Simulation summary

- Tl2Lu2SnS5 (thallium lutetium tin sulfide) (space group R3m), ion: Tl, by: vacancy: the learned potential PET-MAD (on structures that it relaxed and DFT didn't) migration barrier for Tl by vacancies, by a learned potential 0.65 eV